First-principles data

rVV10 gives Cd1 Cl4 Ni1 (C2/m, no. 12) (+2.4% uniaxial deformation along [010]) a longest center-to-vertex distance in the Cl coordination polyhedron of 2.663 Å and a mean strain normal to the load axis of -0.694 %.
PBE gives cryolite-type Na3ScCl6 ((001) in-plane biaxial strain of -2.4%) a longest center-to-vertex distance in the Cl coordination polyhedron of 3.031 Å and a perpendicular strain ε⊥ along the (001) normal of 2.426 %.